Task: estimate the HSE06 result for I2KTl in R-3m, rhombohedral (at p = 6 GPa).
Answer: a-axis length 4.495 Å, c-axis length 24.06 Å, theoretical density 5.885 g/cm3, mean distance to the closest neighbouring atom 3.268 Å, distance from potassium to the closest atom in its first coordination shell 3.257 Å and maximum distance from K to its first-shell neighbors 3.257 Å

Q: What does PBEsol give for V3Mn2ReCo3Pt3 in P-1 (+1.5% biaxial strain in the (100) plane) (remark: doubtful)?
A: The a-axis length is 5.146 Å, the unit-cell edge length b is 5.303 Å, the c-axis length is 6.468 Å, the theoretical density is 13.17 g/cm3, the mean distance to the closest neighbouring atom is 2.566 Å and the distance from cobalt to the closest atom in its first coordination shell is 2.555 Å.